Pt2Ge in Pnma was studied in DFT-r2SCAN, where its cell volume per atom equals 16 Å³/atom.
CsBe2AlS4 in Ima2 was studied in DFT-HSE06, where its calculated Eg equals 4.5 eV.
Pt2GaSn2 in P-3m1 was studied in DFT-r2SCAN, where its cell volume per atom equals 20 Å³/atom.
Within DFT-r2SCAN, cubic arsenic trioxide is found to have a magnetization M of 0.0 μ_B/atom.
the Os(0001)-supported Os₃Ag overlayer (applied strain −1%, 265 °C, 1000 Pa) was studied in RPBE, where its minimum site-exchange energy with the second layer equals 2.20 eV, its activation barrier for the O + H reaction equals 1.76 eV and its E_act for OH + H equals 0.91 eV.
Within HSE (25% exact exchange, 33% in cubic BN) defect energies in mass action, diamond (C) doped with boron to 10^19.65 cm⁻³ at a growth temperature of 1700 °C is found to have a log10 p (cm^-3) of 18.11 and a μ − μ_sat of -0.126 eV.
Within DFT-r2SCAN, the (011) face of Mo₂N₃ (molybdenum nitride) in #12 is found to have an E_surf of 2.5 J m⁻².
Within r²SCAN+rVV10, BaSrTe₂ (barium strontium telluride) in #166 is found to have a magnetization M of 0.0 μ_B/atom.
Within DFT-r2SCAN, the (311) surface of Lu2OsIr in Fm-3m is found to have a vacuum work function of 3.4 eV.
intermetallic LuGa in #63 was studied in DFT-PBE, where its ΔEf equals -0.6 eV per atom.
Within HSE06+D3, CdInIO6 in P321 (remark: without LO-TO splitting) is found to have a highest Γ-point phonon frequency of 800 cm⁻¹.
Within r²SCAN+rVV10, Cs2KBiCl6 in P21/c is found to have a magnetization M of 0.0 μ_B/atom.
Within DFT-r2SCAN, intermetallic ZrCuAl₅ in #123 is found to have a magnetization M of 0.0 μ_B/atom.
Within r²SCAN, SiGe alloy (Ge content: 25%, Al concentration: 10^20/cm³, growth: 900 °C in 10^−1 bar hydrogen, post-growth anneal: 300 °C) is found to have a log10 p (cm^-3) of 20.00, an acceptor ionization energy of 0.0268 eV and a μ − μ_sat of 0.0418 eV.
Sc₂NCl₂ in #166 was studied in r²SCAN+rVV10, where its interlayer slip barrier per unit area equals 0.96 meV/Å^2 and its interlayer sliding barrier (at the harder gap if there are two) equals 0.96 meV/Å^2.
WOs3B4 in Fmm2 was studied in DFT-r2SCAN, where its magnetization M equals 0.0 μ_B/atom.
Within DFT-r2SCAN, SrNdAlO₄ (strontium neodymium aluminum oxide) in #107 is found to have a ΔEf of -3.4 eV per atom.
K₂TiTeO₆ in #146 was studied in DFT-HSE06, where its calculated smallest direct band-gap energy Eg,dir equals 4.17 eV.
Zr₄ICl₃ in #6 was studied in optB86b-vdW, where its mass per unit volume equals 5.07 g/cm³, its energy relative to the most stable decomposition products equals 22 meV atom⁻¹ and its electronic DOS g(EF) equals 0.17 per eV per atom.
CoRh₃P₂ (cobalt rhodium phosphide) in #115 was studied in DFT-r2SCAN, where its magnetization M equals 0.0 μ_B/atom.
GaN: GaN with 1 In, 2 N and 1 Si added, and 2 Ga removed, in charge state +1, structure fcb31e was studied in PBEsol, where its relative energy (starting structure = 0) equals -0.43 eV.
When SnS2 (CdI2 type (C6), P-3m1) is measured, the smallest direct gap is 2.88 eV (direct transition, optical absorption). SnS₂ (tin disulfide) in #227 was studied in DFT-HSE06, where its calculated smallest direct band-gap energy Eg,dir equals 2.17 eV.
intermetallic LaYCu₄ in #191 was studied in DFT-r2SCAN (remark: metallic, and in good metals electrons carry most of the heat), where its mean sound velocity (Debye average) equals 1.81 km s⁻¹, its maximum sound velocity over all directions equals 4.20 km s⁻¹, its minimum acoustic velocity v_min over all propagation directions equals 1.51 km s⁻¹, its acoustic impedance Z (polycrystal) equals 26.8 MRayl and its Cahill's glass limit of the phonon thermal conductivity at 300 K equals 0.52 W m-1 K-1.
Si: silicon with 1 Na added and 3 Si removed, in charge state −1, structure 94542d was studied in PBEsol, where its relative energy (starting structure = 0) equals -1.60 eV.